r2SCAN+rVV10 gives a (110)-oriented surface of tetragonal thorium tin sulfide (Th3Sn2S3) [I4/mmm, #139] a work function of 3.28 eV. Boltzmann equation in r2SCAN+U, with Ca's mass set to 63.5 gives tetragonal calcium copper oxide (CaCu2O4) [I4_1/a, #88] (temperature: 300, grain: 50, mass of: Ca, mass: 63.5) a mean lattice thermal conductivity at 300 K by the Boltzmann equation in r2SCAN+U, with one element's mass changed of 16.47 W/(m K), a lattice thermal conductivity in its best direction at 300 K by the Boltzmann equation in r2SCAN+U, with one element's mass changed of 19.32 W/(m K), a lattice thermal conductivity in its worst direction at 300 K by the Boltzmann equation in r2SCAN+U, with one element's mass changed of 15.04 W/(m K), a ratio of the best direction's lattice thermal conductivity to the worst's at 300 K by the Boltzmann equation in r2SCAN+U, with one element's mass changed of 1.28, a mean lattice thermal conductivity with one isotope of each element at 300 K by the Boltzmann equation in r2SCAN+U, with one element's mass changed of 16.67 W/(m K) and a mean width of the phonons, as a share of their frequency, at 300 K by the Boltzmann equation in r2SCAN+U, with one element's mass changed of 1.09 %. G0W0@r2SCAN predicts that trigonal palladium gold telluride (PdAu2Te6) [P-31m, #162] has a lifetime of electrons at 2 eV by G0W0 of 4.4 fs, an inelastic mean free path of electrons at 2 eV by G0W0 of 2.8 nm, an inelastic mean free path of electrons at 5 eV by G0W0 of 2.0 nm, a lifetime of holes at 2 eV by G0W0 of 7.4 fs and an inelastic mean free path of holes at 2 eV by G0W0 of 5.7 nm. DFT-r2SCAN gives monoclinic calcium silver iodide (CaAgI3) [C2/c, #15] a bulk modulus of 12 GPa. r2SCAN+U with independent particles and r2SCAN+U's gap predicts that MnFe2TiO6 [Pna21] has a spread of the onset of absorption between polarisations of 0.02 eV, an electronic permittivity by independent particles of 5.68, an absorption coefficient at 589 nm of 2.37 per μm and a limiting solar efficiency of a film 30 nm thick of 9.8 %. AMSET without the carriers' screening of phonons (r2SCAN's bands fitted to HSE06's, with spin-orbit coupling) gives orthorhombic mercury zinc selenide (HgZnSe2) [Pna2_1, #33] (temperature: 900, bands: hse06, carriers: electrons, doping: 19) a Seebeck coefficient with 10¹⁹ electrons per cm³ at 900 K by AMSET of -153 μV/K, a peak power factor with electrons at 900 K by AMSET of 3.9 μW/(cm K²), a peak power factor with electrons at 900 K by AMSET along the best axis of 4.3 μW/(cm K²), a ratio of the best axis's peak power factor with electrons at 900 K by AMSET to the worst axis's at that doping of 1.2 and a peak figure of merit with electrons at 900 K for an assumed lattice of 0.28. DFT-HSE06 predicts that tetragonal Rb2CdGeTe4 [I-42m, #121] has a theoretical least direct gap of 1.72 eV, a density of 4.89 g/cm³ and an energy above competing phases of -1 meV/atom. DFT-PBEsol predicts that rhombohedral indium oxide (InO) [R-3m, #166] has a shear modulus of 51 GPa and a Young's modulus of 132 GPa. MPB, on r2SCAN with the gap of HSE06 gives tetragonal lithium calcium titanium oxide (Li2CaTiO4) [I-42m, #121] a shortest wavelength at which a waveguide's dispersion is anomalous of 632 nm. r2SCAN+rVV10 gives cubic indium tantalum fluoride (InTaF6) [Fm-3m, #225] an energy of formation of -3.09 eV per atom. Boltzmann equation in r2SCAN+rVV10 predicts that cubic manganese vanadium sulfide (Mn3VS4) [Pm-3m, #221] (temperature: 300, grain: 20) (remark: without scattering by spins) has a mean lattice thermal conductivity at 300 K by the Boltzmann equation in r2SCAN of 9.35 W/(m K), a lattice thermal conductivity in its worst direction at 300 K by the Boltzmann equation in r2SCAN of 9.35 W/(m K), a ratio of the best direction's lattice thermal conductivity to the worst's at 300 K by the Boltzmann equation in r2SCAN of 1.00 and a mean lattice thermal conductivity in r2SCAN with dispersion forces at 300 K in grains of 20 nm of 3.3 W/(m K). DFT-r2SCAN predicts that tetragonal Hg2SnP2Se [I-4m2, #119] has a density of 6.84 g/cm³, an energy above competing phases of 80 meV/atom, a cohesive energy of 2.33 eV/atom and a states at Fermi level of 0.01 per eV per atom. Meep, on r2SCAN predicts that tetragonal TaGeAs [P4/nmm, #129] has a wire-grid extinction ratio at 365 nm of 55.5 dB and a wire-grid transmittance at 365 nm of 58 %. G0W0@r2SCAN predicts that rhombohedral KBaIn2Nb4O12 [R-3m, #166] has a narrowing of the bands at the Fermi level by G0W0 from r2SCAN of -37 %, an occupied bandwidth by G0W0 from r2SCAN of 7.82 eV and a quasiparticle weight Z at the Fermi level by G0W0 from r2SCAN of 0.65. the Boltzmann equation for a metal (on r2SCAN's electron-phonon coupling, with PBEsol's spin-orbit correction) predicts that hexagonal Li5Pd4Pt intermetallic [P-6m2, #187] (spin-orbit: if heavy) has a phonon-limited resistivity at 300 K in r2SCAN, with any correction for spin-orbit coupling of 3.66 μΩ cm, a phonon-limited resistivity at 300 K along the best direction in r2SCAN, with any correction for spin-orbit coupling of 2.71 μΩ cm, a ratio of the highest to the lowest resistivity by direction in r2SCAN, with any correction for spin-orbit coupling of 4.51, a mean free path of electrons at 300 K in r2SCAN, with any correction for spin-orbit coupling of 33.9 nm, a Drude lifetime of the electrons at 300 K in r2SCAN, with any correction for spin-orbit coupling of 34.8 fs and a resistivity at 300 K of a square wire 8 nm wide in r2SCAN, with any correction for spin-orbit coupling of 7.2 μΩ cm. DFT (LDA) predicts that Ti3TlN [Pm-3m] has a net moment of 0.00 μB per atom. DFT-r2SCAN gives triclinic Ge8Se7S [P-1, #2] an electronic permittivity by r2SCAN of 12.39. DFT-r2SCAN gives hexagonal LiPt4InBi3 intermetallic [P-6m2, #187] a volume of 20.6 Å³ per atom. DFT-HSE06 gives rhombohedral InGeAsSe [R3m, #160] a theoretical band gap of 0.95 eV. DFT-r2SCAN gives tetragonal Sr5Rh2Pd2Ge4H5F [I-4m2, #119] a net moment of 0.00 μB per atom. r2SCAN+rVV10 gives Ta3NbN6 [P63/mcm] a width of the clear window above the lowest plasmon of 0.00 eV, a width of the hyperbolic range of photon energy of 0.00 eV, a chroma C* of 12, a lightness L* of 61, a redness a* of 11 and a yellowness b* of -5. DFT-r2SCAN predicts that Tl3InSb2Te2Se4 [C2/m] has an energy of formation of -0.42 eV per atom. DFT-r2SCAN gives the (111) surface of B2O3 [I213] a surface energy of 0.38 J/m². Measurements on B2O3 (phase not stated) find a mean surface energy of 0.096 J/m² (solid). DFT-r2SCAN predicts that rhombohedral Sr2ZrTi(BO3)4 [R-3, #148] has an electronic permittivity by r2SCAN of 3.46.